With GGA-PBEsol, we obtain for MgCdIn4O8 (F-43m, no. 216) a VRH shear modulus G of 51.08 GPa, a VRH Young's modulus of 136.7 GPa, a frequency of the highest optical mode at Γ in the computed cell of 605.8 1/cm, an enthalpy of mixing ΔH_mix from the Fd-3m end members CdIn2O4 and MgIn2O4 of 7.766 meV per atom, a Poisson's ratio ν_H in the Hill approximation of 0.338 and a polycrystalline longitudinal sound velocity of 5.696 km/s.